Calculated properties

Calculations on FePtCuNi2 in Pm (Pm order with 47% unlike pairs) with PBEsol+DMFT yield a long-time d-shell moment in the paramagnet (maximum over sites) of 2.407 Bohr magnetons and a highest instantaneous on-site magnetic moment of the d electrons of 2.687 Bohr magnetons.
Experiment gives PbSe (rocksalt, Fm-3m) at ambient pressure a band gap of 0.26 eV (direct). With SCAN, we obtain for PbSe in Pm-3m (at 6 GPa) a calculated band gap of 0.00 eV.